Relaxed structures from a DFT study of InMe3 adsorbed on fluorinated hexagonal La2O3(0001), with 15.0 F per nm²

They can include metastable forms and reference structures, such as a clean host or a free molecule. Learned potentials proposed many of the starting structures, and made any amorphous part.

A slab (C3F18H9InLa36O45), relaxed in r2SCAN+rVV10 with the first 45 atoms held:
112
Lattice="11.7859 0 0 -5.893 10.2069 0 0 0 32" pbc="T T F"
O 1.963 1.134 5
O 5.891 1.134 5
O 9.82 1.134 5
O -0.001 4.536 5
O 3.927 4.536 5
O 7.856 4.536 5
O -1.966 7.938 5
O 1.963 7.938 5
O 5.891 7.938 5
La -0.001 2.267 5.603
La 3.928 2.267 5.603
La 7.856 2.267 5.603
La -1.965 5.67 5.603
La 1.963 5.67 5.603
La 5.892 5.67 5.603
La -3.93 9.072 5.603
La -0.001 9.072 5.603
La 3.928 9.072 5.603
O 3.926 0 7.106
O 7.855 0 7.106
O 11.784 0 7.106
O 1.962 3.402 7.106
O 5.891 3.402 7.106
O 9.82 3.402 7.106
O -0.002 6.805 7.106
O 3.926 6.805 7.106
O 7.855 6.805 7.106
La 1.96 1.131 8.585
La 5.888 1.131 8.585
La 9.817 1.131 8.585
La -0.005 4.533 8.585
La 3.924 4.533 8.585
La 7.853 4.533 8.585
La -1.969 7.936 8.585
La 1.96 7.936 8.585
La 5.888 7.936 8.585
O -0.004 2.265 9.241
O 3.924 2.265 9.241
O 7.853 2.265 9.241
O -1.968 5.668 9.241
O 1.96 5.668 9.241
O 5.889 5.668 9.241
O -3.933 9.07 9.241
O -0.004 9.07 9.241
O 3.924 9.07 9.241
O 1.856 1.142 11.002
O 7.886 4.469 10.978
O 3.919 4.571 10.984
O 5.962 7.922 10.955
O 5.975 1.105 11.102
O 9.819 1.093 11.153
O -1.957 7.933 11.174
O 1.889 7.939 11.186
O -0.038 4.588 11.254
La 7.879 2.276 11.646
La 5.902 5.678 11.641
La 3.907 2.264 11.677
La 2.023 5.64 11.738
La 4.033 8.944 11.729
La 0.008 2.283 11.754
La -2.097 5.69 11.79
La -3.93 9.139 11.752
La -0.092 9.136 11.852
O 3.679 0.329 12.957
F 9.63 3.465 12.995
O 2.315 3.337 13.132
F 5.953 3.608 13.106
O 7.5 6.288 13.293
O 4.395 6.684 13.339
O 5.769 9.684 13.298
F 2.739 9.574 13.685
F 7.875 1.841 14.109
O 1.667 5.959 14.136
O 0.031 2.143 14.226
O -1.621 5.85 14.234
O 0.049 8.899 14.265
F -3.567 8.793 14.385
La 2.201 1.188 14.652
La 3.703 4.707 14.71
La 6.114 7.699 14.741
La 7.981 4.514 14.85
F 4.343 2.382 14.943
La 0.077 4.411 14.917
La 10.169 0.825 15.025
La 6.04 0.828 15.543
F 5.846 5.396 15.518
La -1.655 7.806 15.518
La 1.937 7.868 15.465
F 9.821 3.269 15.812
F 4.211 8.706 15.779
F 2.023 3.358 15.973
F -5.338 10.146 16.018
F 3.823 0.014 16.088
F -3.656 6.587 16.133
F 8.146 0.127 16.244
F 6.805 2.924 16.242
F 3.248 6.183 16.442
F 0.09 6.369 16.403
F 0.129 8.965 16.876
H -1.126 2.109 17.722
H 5.157 7.608 17.942
H 9.56 0.723 17.962
H 6.92 7.375 18.018
H 2.46 1.742 18.105
C 10.489 1.19 18.293
In -5.442 10.076 18.339
C 6.076 7.921 18.443
H 3.194 0.22 18.649
C 2.333 0.877 18.762
H 10.308 1.526 19.318
H 5.994 7.61 19.486
H 2.316 1.253 19.788

A slab (C3F18H9InLa36O45), relaxed in r2SCAN+rVV10 with the first 45 atoms held:
112
Lattice="11.7859 0 0 -5.893 10.2069 0 0 0 32" pbc="T T F"
O 1.963 1.134 5
O 5.891 1.134 5
O 9.82 1.134 5
O -0.001 4.536 5
O 3.927 4.536 5
O 7.856 4.536 5
O -1.966 7.938 5
O 1.963 7.938 5
O 5.891 7.938 5
La -0.001 2.267 5.603
La 3.928 2.267 5.603
La 7.856 2.267 5.603
La -1.965 5.67 5.603
La 1.963 5.67 5.603
La 5.892 5.67 5.603
La -3.93 9.072 5.603
La -0.001 9.072 5.603
La 3.928 9.072 5.603
O 3.926 0 7.106
O 7.855 0 7.106
O 11.784 0 7.106
O 1.962 3.402 7.106
O 5.891 3.402 7.106
O 9.82 3.402 7.106
O -0.002 6.805 7.106
O 3.926 6.805 7.106
O 7.855 6.805 7.106
La 1.96 1.131 8.585
La 5.888 1.131 8.585
La 9.817 1.131 8.585
La -0.005 4.533 8.585
La 3.924 4.533 8.585
La 7.853 4.533 8.585
La -1.969 7.936 8.585
La 1.96 7.936 8.585
La 5.888 7.936 8.585
O -0.004 2.265 9.241
O 3.924 2.265 9.241
O 7.853 2.265 9.241
O -1.968 5.668 9.241
O 1.96 5.668 9.241
O 5.889 5.668 9.241
O -3.933 9.07 9.241
O -0.004 9.07 9.241
O 3.924 9.07 9.241
O 2.007 1.106 10.954
O -2.037 7.902 10.976
O 5.877 7.99 10.976
O 9.704 1.035 11.106
O 5.896 1.283 11.123
O 3.969 4.529 11.145
O -0.016 4.574 11.114
O 1.983 7.902 11.128
O 7.934 4.477 11.152
La 0.017 2.178 11.736
La 7.892 2.249 11.745
La 3.82 2.26 11.666
La -1.917 5.74 11.72
La 5.968 5.787 11.733
La 3.938 8.978 11.695
La -3.936 9.094 11.724
La -0.096 9.092 11.732
La 1.969 5.63 11.754
O 1.728 3.04 13.152
O -0.308 7.203 13.208
O 4.468 6.738 13.275
O 0.303 0.015 13.38
O -4.072 7.269 13.379
O -2.094 10.062 13.378
O -1.34 2.871 13.506
O 1.189 9.949 13.501
F 6.23 4.437 13.762
F 4.337 2.619 14.057
F 3.668 9.215 14.148
F -2.173 5.349 14.236
O 1.942 5.729 14.166
F 7.801 2.437 14.341
La 2.161 1.229 14.74
La -2.083 7.822 14.747
La 0.139 4.316 14.798
La 5.846 8.149 14.789
La 1.606 7.927 14.857
La 3.972 4.965 14.955
La 5.894 0.992 15.053
La 9.93 1.226 15.085
F -3.901 9.184 15.615
La 7.813 4.59 15.659
F 0.211 2.117 15.819
F 2.295 3.567 15.871
F -0.154 6.416 15.902
F -0.297 9.014 15.874
F 5.936 6.007 15.968
F 3.567 7.138 15.969
F 7.94 0.324 16.14
F 5.866 3.236 16.207
F 3.898 1 16.261
F 9.718 3.378 16.256
F 5.191 9.81 16.291
F -3.223 6.604 16.404
H 4.157 5.572 17.976
H 3.084 4.136 18.051
H 6.647 0.786 18.312
H 8.514 3.897 18.289
H 7.635 5.461 18.311
In 5.683 3.341 18.522
C 3.944 4.635 18.499
H 4.898 0.708 18.629
C 7.62 4.42 18.647
C 5.825 1.216 18.89
H 3.67 4.908 19.52
H 7.769 4.482 19.73
H 6.043 1.032 19.943

A slab (C3F18H9InLa36O45), relaxed in r2SCAN+rVV10 with the first 45 atoms held:
112
Lattice="11.7859 0 0 -5.893 10.2069 0 0 0 32" pbc="T T F"
O 1.963 1.134 5
O 5.891 1.134 5
O 9.82 1.134 5
O -0.001 4.536 5
O 3.927 4.536 5
O 7.856 4.536 5
O -1.966 7.938 5
O 1.963 7.938 5
O 5.891 7.938 5
La -0.001 2.267 5.603
La 3.928 2.267 5.603
La 7.856 2.267 5.603
La -1.965 5.67 5.603
La 1.963 5.67 5.603
La 5.892 5.67 5.603
La -3.93 9.072 5.603
La -0.001 9.072 5.603
La 3.928 9.072 5.603
O 3.926 0 7.106
O 7.855 0 7.106
O 11.784 0 7.106
O 1.962 3.402 7.106
O 5.891 3.402 7.106
O 9.82 3.402 7.106
O -0.002 6.805 7.106
O 3.926 6.805 7.106
O 7.855 6.805 7.106
La 1.96 1.131 8.585
La 5.888 1.131 8.585
La 9.817 1.131 8.585
La -0.005 4.533 8.585
La 3.924 4.533 8.585
La 7.853 4.533 8.585
La -1.969 7.936 8.585
La 1.96 7.936 8.585
La 5.888 7.936 8.585
O -0.004 2.265 9.241
O 3.924 2.265 9.241
O 7.853 2.265 9.241
O -1.968 5.668 9.241
O 1.96 5.668 9.241
O 5.889 5.668 9.241
O -3.933 9.07 9.241
O -0.004 9.07 9.241
O 3.924 9.07 9.241
O 2.007 1.104 10.966
O -2.034 7.908 10.97
O 5.876 7.987 10.964
O 9.7 1.042 11.116
O 5.895 1.264 11.136
O 3.949 4.515 11.145
O 7.948 4.475 11.133
O 0.003 4.562 11.115
O 1.977 7.929 11.141
La 0.02 2.182 11.744
La 3.822 2.257 11.687
La 7.872 2.267 11.727
La -1.898 5.747 11.706
La 5.971 5.777 11.696
La 3.956 8.98 11.682
La -3.937 9.079 11.728
La 1.967 5.661 11.762
La -0.111 9.082 11.785
O 1.752 3.025 13.189
O 4.462 6.7 13.225
O -0.331 7.164 13.195
O -4.083 7.138 13.378
O -2.249 9.941 13.371
O -5.627 10.193 13.386
O -1.316 2.853 13.541
F 6.158 4.214 13.556
O 0.965 9.845 13.72
F 4.314 2.449 14.131
F 3.599 9.204 14.113
F -2.085 5.322 14.185
O 1.937 5.724 14.182
F 7.807 2.295 14.293
La -2.105 7.787 14.748
La 2.139 1.15 14.751
La 0.174 4.294 14.812
La 5.793 8.097 14.769
La 3.966 4.881 14.87
La 1.591 7.913 14.982
La 9.952 1.195 15.102
La 5.923 1.006 15.324
La 7.8 4.554 15.389
F -3.955 9.087 15.623
F 5.944 5.928 15.826
F 0.211 2.11 15.862
F 2.332 3.569 15.924
F -0.192 6.39 15.908
F 3.652 7.077 15.901
F -0.368 8.96 16.093
F 8.019 0.162 16.168
F 5.965 3.291 16.166
F 3.818 0.835 16.309
F 9.541 3.297 16.287
F 5.182 9.756 16.29
F -3.215 6.451 16.367
H 1.419 6.84 17.836
H 2.473 8.293 17.885
H 7.052 1.298 18.142
H 5.281 1.599 18.219
H -2.852 8.781 18.276
C 1.627 7.781 18.352
In -0.153 9.038 18.498
C 6.106 0.992 18.596
H -2.194 7.203 18.745
C -2.128 8.276 18.918
H 1.957 7.508 19.357
H 6.192 1.23 19.66
H -2.401 8.483 19.954

The free adsorbate (C3H9In), relaxed in r2SCAN+rVV10:
13
C3H9In
In -0.011 -0.014 -0.011
C 1.939 0.891 0.285
H 1.893 1.656 1.061
H 2.254 1.382 -0.639
H 2.693 0.154 0.557
C -0.195 -2.172 -0.118
H 0.007 -2.603 0.864
H 0.54 -2.581 -0.812
H -1.191 -2.481 -0.433
C -1.753 1.267 -0.178
H -2.062 1.587 0.82
H -1.522 2.164 -0.754
H -2.591 0.749 -0.643

A slab (C3F18H9InLa36O45), relaxed in r2SCAN+rVV10 with the first 45 atoms held:
112
Lattice="11.7859 0 0 -5.893 10.2069 0 0 0 32" pbc="T T F"
O 1.963 1.134 5
O 5.891 1.134 5
O 9.82 1.134 5
O -0.001 4.536 5
O 3.927 4.536 5
O 7.856 4.536 5
O -1.966 7.938 5
O 1.963 7.938 5
O 5.891 7.938 5
La -0.001 2.267 5.603
La 3.928 2.267 5.603
La 7.856 2.267 5.603
La -1.965 5.67 5.603
La 1.963 5.67 5.603
La 5.892 5.67 5.603
La -3.93 9.072 5.603
La -0.001 9.072 5.603
La 3.928 9.072 5.603
O 3.926 0 7.106
O 7.855 0 7.106
O 11.784 0 7.106
O 1.962 3.402 7.106
O 5.891 3.402 7.106
O 9.82 3.402 7.106
O -0.002 6.805 7.106
O 3.926 6.805 7.106
O 7.855 6.805 7.106
La 1.96 1.131 8.585
La 5.888 1.131 8.585
La 9.817 1.131 8.585
La -0.005 4.533 8.585
La 3.924 4.533 8.585
La 7.853 4.533 8.585
La -1.969 7.936 8.585
La 1.96 7.936 8.585
La 5.888 7.936 8.585
O -0.004 2.265 9.241
O 3.924 2.265 9.241
O 7.853 2.265 9.241
O -1.968 5.668 9.241
O 1.96 5.668 9.241
O 5.889 5.668 9.241
O -3.933 9.07 9.241
O -0.004 9.07 9.241
O 3.924 9.07 9.241
O 5.957 7.922 10.949
O 1.857 1.145 10.994
O 7.891 4.471 10.98
O 3.922 4.571 10.977
O 5.979 1.098 11.109
O 9.815 1.095 11.159
O -1.944 7.93 11.185
O 1.878 7.944 11.208
O -0.038 4.588 11.257
La 5.902 5.679 11.636
La 0.012 2.282 11.743
La 3.91 2.257 11.678
La 7.874 2.276 11.653
La 2.027 5.639 11.732
La 4.028 8.941 11.715
La -3.924 9.138 11.747
La -2.094 5.692 11.792
La -0.106 9.151 11.902
O 3.673 0.301 12.928
F 9.618 3.467 13.013
O 2.361 3.341 13.143
F 5.938 3.622 13.096
O 7.519 6.314 13.267
O 4.382 6.695 13.334
O 5.775 9.689 13.278
F 2.747 9.58 13.683
F 7.836 1.847 14.122
O 1.656 5.95 14.121
O 0.065 2.171 14.184
O -1.635 5.836 14.293
F -3.547 8.807 14.422
O 0.059 8.925 14.362
La 2.209 1.167 14.678
La 3.725 4.68 14.692
La 6.132 7.707 14.72
La 8.023 4.533 14.848
La 0.095 4.406 14.942
La 10.227 0.805 14.977
F 4.388 2.354 14.95
La 1.988 7.853 15.405
F 5.859 5.397 15.478
La -1.657 7.803 15.584
La 6.107 0.885 15.673
F 9.861 3.215 15.847
F 4.24 8.679 15.784
F 0.503 0.04 15.998
F 2.05 3.333 15.98
F 3.877 0.011 16.121
F -3.707 6.611 16.122
F 8.243 0.179 16.302
F 6.876 3.002 16.279
F 3.241 6.146 16.423
F 0.122 6.388 16.416
F 0.276 8.931 16.979
H 4.601 1.614 18.012
H -2.983 8.66 18.043
H 6.35 1.721 18.402
H -2.058 7.156 18.377
C 5.387 1.295 18.705
C -2.279 8.173 18.724
In -0.455 9.336 19.085
H 5.156 1.79 19.651
H -2.819 8.035 19.663
H 1.366 7.464 19.886
H 2.086 9.074 20.08
C 1.178 8.486 20.218
H 0.95 8.457 21.285

A slab (C3F18H9InLa36O45), relaxed in r2SCAN+rVV10 with the first 45 atoms held:
112
Lattice="11.7859 0 0 -5.893 10.2069 0 0 0 32" pbc="T T F"
O 1.963 1.134 5
O 5.891 1.134 5
O 9.82 1.134 5
O -0.001 4.536 5
O 3.927 4.536 5
O 7.856 4.536 5
O -1.966 7.938 5
O 1.963 7.938 5
O 5.891 7.938 5
La -0.001 2.267 5.603
La 3.928 2.267 5.603
La 7.856 2.267 5.603
La -1.965 5.67 5.603
La 1.963 5.67 5.603
La 5.892 5.67 5.603
La -3.93 9.072 5.603
La -0.001 9.072 5.603
La 3.928 9.072 5.603
O 3.926 0 7.106
O 7.855 0 7.106
O 11.784 0 7.106
O 1.962 3.402 7.106
O 5.891 3.402 7.106
O 9.82 3.402 7.106
O -0.002 6.805 7.106
O 3.926 6.805 7.106
O 7.855 6.805 7.106
La 1.96 1.131 8.585
La 5.888 1.131 8.585
La 9.817 1.131 8.585
La -0.005 4.533 8.585
La 3.924 4.533 8.585
La 7.853 4.533 8.585
La -1.969 7.936 8.585
La 1.96 7.936 8.585
La 5.888 7.936 8.585
O -0.004 2.265 9.241
O 3.924 2.265 9.241
O 7.853 2.265 9.241
O -1.968 5.668 9.241
O 1.96 5.668 9.241
O 5.889 5.668 9.241
O -3.933 9.07 9.241
O -0.004 9.07 9.241
O 3.924 9.07 9.241
O 5.957 7.922 10.949
O 1.857 1.144 10.994
O 7.891 4.471 10.98
O 3.922 4.571 10.977
O 5.979 1.097 11.109
O 9.815 1.094 11.159
O -1.944 7.93 11.185
O 1.878 7.944 11.208
O -0.038 4.588 11.257
La 5.902 5.679 11.636
La 0.011 2.282 11.743
La 3.91 2.257 11.678
La 7.874 2.276 11.653
La 2.026 5.639 11.732
La 4.028 8.941 11.715
La -3.924 9.138 11.748
La -2.094 5.692 11.793
La -0.106 9.15 11.902
O 3.673 0.301 12.928
F 9.618 3.467 13.012
O 2.361 3.341 13.143
F 5.937 3.621 13.095
O 7.519 6.313 13.266
O 4.382 6.695 13.334
O 5.774 9.689 13.279
F 2.747 9.579 13.683
F 7.836 1.845 14.121
O 1.656 5.95 14.121
O 0.064 2.171 14.184
O -1.635 5.836 14.293
F -3.548 8.807 14.422
O 0.059 8.925 14.363
La 2.209 1.167 14.678
La 3.724 4.68 14.692
La 6.131 7.706 14.72
La 8.023 4.532 14.847
La 0.094 4.406 14.942
La 10.227 0.805 14.978
F 4.387 2.354 14.952
La 1.987 7.852 15.406
F 5.858 5.396 15.478
La -1.658 7.802 15.585
La 6.107 0.885 15.672
F 9.861 3.214 15.847
F 4.24 8.678 15.785
F 0.503 0.04 15.998
F 2.048 3.333 15.98
F 3.877 0.012 16.12
F -3.708 6.609 16.121
F 8.242 0.178 16.302
F 6.876 3.001 16.278
F 3.24 6.145 16.424
F 0.121 6.387 16.417
F 0.273 8.93 16.981
H 4.61 1.62 18.011
H -3.003 8.675 18.028
H 6.359 1.708 18.406
H -2.095 7.163 18.373
C 5.391 1.292 18.706
C -2.305 8.184 18.714
In -0.473 9.334 19.083
H 5.161 1.79 19.651
H -2.849 8.057 19.652
H 1.336 7.447 19.867
H 2.048 9.05 20.128
C 1.139 8.458 20.227
H 0.886 8.394 21.287

A slab (C3F18H9InLa36O45), relaxed in r2SCAN+rVV10 with the first 45 atoms held:
112
Lattice="11.7859 0 0 -5.893 10.2069 0 0 0 32" pbc="T T F"
O 1.963 1.134 5
O 5.891 1.134 5
O 9.82 1.134 5
O -0.001 4.536 5
O 3.927 4.536 5
O 7.856 4.536 5
O -1.966 7.938 5
O 1.963 7.938 5
O 5.891 7.938 5
La -0.001 2.267 5.603
La 3.928 2.267 5.603
La 7.856 2.267 5.603
La -1.965 5.67 5.603
La 1.963 5.67 5.603
La 5.892 5.67 5.603
La -3.93 9.072 5.603
La -0.001 9.072 5.603
La 3.928 9.072 5.603
O 3.926 0 7.106
O 7.855 0 7.106
O 11.784 0 7.106
O 1.962 3.402 7.106
O 5.891 3.402 7.106
O 9.82 3.402 7.106
O -0.002 6.805 7.106
O 3.926 6.805 7.106
O 7.855 6.805 7.106
La 1.96 1.131 8.585
La 5.888 1.131 8.585
La 9.817 1.131 8.585
La -0.005 4.533 8.585
La 3.924 4.533 8.585
La 7.853 4.533 8.585
La -1.969 7.936 8.585
La 1.96 7.936 8.585
La 5.888 7.936 8.585
O -0.004 2.265 9.241
O 3.924 2.265 9.241
O 7.853 2.265 9.241
O -1.968 5.668 9.241
O 1.96 5.668 9.241
O 5.889 5.668 9.241
O -3.933 9.07 9.241
O -0.004 9.07 9.241
O 3.924 9.07 9.241
O 5.957 7.922 10.949
O 1.857 1.145 10.994
O 7.891 4.471 10.98
O 3.922 4.571 10.977
O 5.979 1.097 11.109
O 9.815 1.095 11.159
O -1.944 7.93 11.185
O 1.878 7.944 11.208
O -0.038 4.588 11.257
La 5.902 5.679 11.636
La 0.011 2.282 11.743
La 3.91 2.257 11.678
La 7.874 2.276 11.653
La 2.027 5.639 11.732
La 4.028 8.941 11.715
La -3.924 9.138 11.747
La -2.094 5.692 11.793
La -0.106 9.151 11.903
O 3.673 0.301 12.928
F 9.618 3.467 13.012
O 2.36 3.341 13.143
F 5.937 3.621 13.095
O 7.519 6.313 13.266
O 4.382 6.694 13.334
O 5.774 9.689 13.279
F 2.747 9.578 13.684
F 7.836 1.845 14.121
O 1.656 5.951 14.121
O 0.064 2.171 14.184
O -1.635 5.836 14.293
F -3.548 8.807 14.421
O 0.059 8.925 14.364
La 2.209 1.167 14.677
La 3.724 4.68 14.692
La 6.131 7.706 14.72
La 8.023 4.533 14.847
La 0.095 4.406 14.942
La 10.227 0.805 14.978
F 4.387 2.354 14.951
La 1.987 7.853 15.408
F 5.858 5.396 15.478
La -1.658 7.803 15.585
La 6.106 0.885 15.673
F 9.861 3.215 15.847
F 4.24 8.678 15.785
F 0.503 0.04 15.998
F 2.048 3.333 15.98
F 3.875 0.011 16.119
F -3.708 6.61 16.121
F 8.241 0.178 16.302
F 6.876 3.002 16.277
F 3.24 6.145 16.424
F 0.12 6.388 16.417
F 0.272 8.932 16.984
H 4.593 1.627 17.999
H -3.005 8.67 18.03
H 6.34 1.727 18.402
H -2.085 7.165 18.375
C 5.374 1.304 18.698
C -2.303 8.185 18.715
In -0.479 9.346 19.083
H 5.137 1.801 19.642
H -2.847 8.054 19.654
H 1.327 7.473 19.908
H 2.047 9.08 20.117
C 1.136 8.494 20.24
H 0.89 8.464 21.302

A slab (C3F18H9InLa36O45), relaxed in r2SCAN+rVV10 with the first 45 atoms held:
112
Lattice="11.7859 0 0 -5.893 10.2069 0 0 0 32" pbc="T T F"
O 1.963 1.134 5
O 5.891 1.134 5
O 9.82 1.134 5
O -0.001 4.536 5
O 3.927 4.536 5
O 7.856 4.536 5
O -1.966 7.938 5
O 1.963 7.938 5
O 5.891 7.938 5
La -0.001 2.267 5.603
La 3.928 2.267 5.603
La 7.856 2.267 5.603
La -1.965 5.67 5.603
La 1.963 5.67 5.603
La 5.892 5.67 5.603
La -3.93 9.072 5.603
La -0.001 9.072 5.603
La 3.928 9.072 5.603
O 3.926 0 7.106
O 7.855 0 7.106
O 11.784 0 7.106
O 1.962 3.402 7.106
O 5.891 3.402 7.106
O 9.82 3.402 7.106
O -0.002 6.805 7.106
O 3.926 6.805 7.106
O 7.855 6.805 7.106
La 1.96 1.131 8.585
La 5.888 1.131 8.585
La 9.817 1.131 8.585
La -0.005 4.533 8.585
La 3.924 4.533 8.585
La 7.853 4.533 8.585
La -1.969 7.936 8.585
La 1.96 7.936 8.585
La 5.888 7.936 8.585
O -0.004 2.265 9.241
O 3.924 2.265 9.241
O 7.853 2.265 9.241
O -1.968 5.668 9.241
O 1.96 5.668 9.241
O 5.889 5.668 9.241
O -3.933 9.07 9.241
O -0.004 9.07 9.241
O 3.924 9.07 9.241
O 5.96 7.924 10.949
O 1.856 1.145 10.995
O 7.891 4.464 10.984
O 3.92 4.577 10.976
O 5.972 1.101 11.103
O 9.81 1.092 11.161
O -1.945 7.934 11.184
O 1.881 7.944 11.202
O -0.031 4.585 11.258
La 5.904 5.681 11.635
La 0.006 2.274 11.742
La 3.908 2.262 11.678
La 7.867 2.27 11.661
La 2.03 5.644 11.738
La 4.03 8.94 11.725
La -2.085 5.691 11.773
La -3.925 9.14 11.754
La -0.096 9.15 11.888
O 3.66 0.325 12.951
F 9.623 3.458 13
F 5.901 3.621 13.085
O 2.37 3.352 13.162
O 7.531 6.308 13.268
O 4.409 6.691 13.338
O 5.771 9.674 13.282
F 2.755 9.585 13.699
F 7.8 1.869 14.147
O 1.677 5.969 14.13
O 0.069 2.156 14.18
O -1.619 5.83 14.256
O 0.061 8.937 14.321
F -3.549 8.791 14.402
La 2.217 1.167 14.693
La 3.741 4.683 14.695
La 6.13 7.71 14.735
La 8.065 4.563 14.81
La 0.121 4.397 14.92
La 10.224 0.807 14.996
F 4.408 2.358 15.032
F 5.897 5.374 15.477
La -1.625 7.802 15.544
La 1.975 7.855 15.463
La 6.078 0.816 15.715
F 9.876 3.232 15.821
F 4.235 8.677 15.794
F 0.5 0.02 15.989
F 2.053 3.342 15.985
F -3.656 6.618 16.147
F -2.061 10.174 16.133
F 8.232 0.164 16.308
F 6.968 3.009 16.354
F 3.274 6.151 16.43
F 0.113 6.346 16.404
F 0.206 8.898 16.92
H 4.467 1.773 17.906
H 5.595 0.485 18.436
H 5.204 5.236 18.351
H 6.881 5.807 18.355
H 9.062 1.425 18.542
C 5.303 1.531 18.575
In 6.885 3.08 18.637
H 9.634 3.108 18.563
C 6.178 5.119 18.829
C 8.918 2.408 18.996
H 4.866 1.561 19.577
H 6.083 5.401 19.879
H 9.127 2.324 20.064

A slab (C3F18H9InLa36O45), relaxed in r2SCAN+rVV10 with the first 45 atoms held:
112
Lattice="11.7859 0 0 -5.893 10.2069 0 0 0 32" pbc="T T F"
O 1.963 1.134 5
O 5.891 1.134 5
O 9.82 1.134 5
O -0.001 4.536 5
O 3.927 4.536 5
O 7.856 4.536 5
O -1.966 7.938 5
O 1.963 7.938 5
O 5.891 7.938 5
La -0.001 2.267 5.603
La 3.928 2.267 5.603
La 7.856 2.267 5.603
La -1.965 5.67 5.603
La 1.963 5.67 5.603
La 5.892 5.67 5.603
La -3.93 9.072 5.603
La -0.001 9.072 5.603
La 3.928 9.072 5.603
O 3.926 0 7.106
O 7.855 0 7.106
O 11.784 0 7.106
O 1.962 3.402 7.106
O 5.891 3.402 7.106
O 9.82 3.402 7.106
O -0.002 6.805 7.106
O 3.926 6.805 7.106
O 7.855 6.805 7.106
La 1.96 1.131 8.585
La 5.888 1.131 8.585
La 9.817 1.131 8.585
La -0.005 4.533 8.585
La 3.924 4.533 8.585
La 7.853 4.533 8.585
La -1.969 7.936 8.585
La 1.96 7.936 8.585
La 5.888 7.936 8.585
O -0.004 2.265 9.241
O 3.924 2.265 9.241
O 7.853 2.265 9.241
O -1.968 5.668 9.241
O 1.96 5.668 9.241
O 5.889 5.668 9.241
O -3.933 9.07 9.241
O -0.004 9.07 9.241
O 3.924 9.07 9.241
O 1.857 1.148 10.997
O 7.89 4.475 10.98
O 3.925 4.574 10.979
O 5.961 7.917 10.957
O 5.976 1.105 11.106
O 9.814 1.09 11.16
O -1.958 7.926 11.178
O 1.889 7.934 11.186
O -0.043 4.595 11.257
La 7.874 2.28 11.648
La 5.903 5.675 11.649
La 0.009 2.288 11.742
La 3.907 2.262 11.689
La 2.027 5.632 11.742
La 4.027 8.943 11.713
La -3.927 9.149 11.749
La -2.095 5.689 11.794
La -0.095 9.138 11.857
O 3.672 0.314 12.941
F 9.618 3.469 13.006
O 2.342 3.367 13.136
F 5.934 3.627 13.128
O 7.492 6.253 13.329
O 5.762 9.677 13.275
O 4.418 6.644 13.382
F 2.712 9.557 13.662
F 7.857 1.831 14.09
O 1.661 5.955 14.138
O 0.055 2.161 14.173
O -1.642 5.826 14.286
O 0.035 8.892 14.275
F -3.557 8.802 14.384
La 2.184 1.164 14.684
La 3.717 4.683 14.718
La 6.124 7.723 14.758
F 4.349 2.346 14.916
La 0.091 4.4 14.933
La 8.033 4.531 14.872
La 10.196 0.8 14.956
La -1.646 7.815 15.548
La 1.942 7.858 15.458
La 6.066 0.821 15.553
F 5.864 5.406 15.69
F 4.191 8.683 15.737
F 9.856 3.184 15.821
F 0.476 0.008 15.973
F 2.023 3.331 15.97
F 3.832 0.019 16.136
F -3.696 6.677 16.11
F 6.788 2.935 16.203
F 8.203 0.176 16.261
F 3.226 6.159 16.443
F 0.099 6.375 16.413
F 0.172 8.972 16.883
H 4.42 3.262 17.412
H 8.524 4.002 17.773
H 6.419 8.085 17.804
H 4.688 7.76 18.059
In 6.057 5.333 18.168
C 4.487 3.84 18.338
C 5.696 7.474 18.354
H 3.51 4.28 18.534
C 8.144 4.744 18.48
H -2.985 5.615 18.48
H 4.726 3.132 19.136
H 5.826 7.741 19.407
H 8.214 4.271 19.464

The free adsorbate (C3H9In), relaxed in r2SCAN+rVV10:
13
C3H9In
In -0.01 0.014 -0.019
C 1.67 -0.879 1.025
H 1.922 -1.847 0.589
H 1.401 -1.05 2.069
H 2.55 -0.237 0.999
C 0.046 2.117 -0.542
H 0.926 2.326 -1.151
H 0.126 2.721 0.364
H -0.843 2.426 -1.09
C -1.724 -1.224 -0.503
H -1.408 -2.084 -1.097
H -2.173 -1.61 0.414
H -2.482 -0.673 -1.057
